| Formula | Space group | System | Functional | Remark | Result |
|---|---|---|---|---|---|
| amorphous In-Ga-Zn oxide (In:Ga:Zn = 4:2:3) | - | Zn atom (bonded to 4 O; 2.46 Å from the defect) at interstitial H (charge +1; as a hydroxyl; nearest metals Zn at 2.5 Å, In at 2.6 Å, Ga at 2.6 Å, In at 3.3 Å and Ga at 3.4 Å) | HSE06 on r²SCAN geometries | such values missed their lab check; a learned potential made the glass; includes a lasting rearrangement of the glass; the sign means little, as η is near 1 | ⁶⁷Zn C_Q -28.7 MHz |
| hexagonal La2O3 | No. 164 | Zr_i diffusion, path: the lowest for long-range travel within one plane, charge +4 | DFT-r2SCAN | not checked against measurements | lowest eigenvalue of the saddle-point elastic dipole tensor relative to the orientation-averaged ground state (positive for lattice expansion) -0.5 eV; second-largest eigenvalue of the migration dipole tensor P_sad − ⟨Pgs⟩, ground state averaged over its orientations, positive sign for dilation 6.2 eV; largest principal value of the saddle-point elastic dipole tensor relative to the orientationally averaged ground-state dipole tensor (positive for lattice expansion) 8.6 eV |
| amorphous Si3N4 slab terminated by NH2 (4.3 nm⁻²) and NH (4.3 nm⁻²) | - | surface Si atom (bonded to 4 N; 3.6 Å below the adsorbate-free surface's top heavy atom) beside reacted MeSO3H (split into CH3O3S (on Si) and H (on N)), coverage = 0.86/nm2 | r²SCAN on r²SCAN+rVV10 geometries | one small patch, and a learned potential made the glass; the surface is metastable, as it has a lower form; other products may be lower | net Bader charge of the silicon atom in the ground state 3.06 e; Bader atomic charge q(Si) in the core-hole final state, hole charge counted 2.97 e |
| polar orthorhombic (Pca21) ZrO2 with Sc on 6.25% of the cation sites and F on 3.12% of the anion sites | - | stress-free, one quasi-random Zr30Sc2O62F2 cell, lowest unconstrained path found for polarization reversal in 32 formula units | HSE06 on r²SCAN+rVV10 geometries | - | calculated energy band gap (at the transition state) 5.5 eV |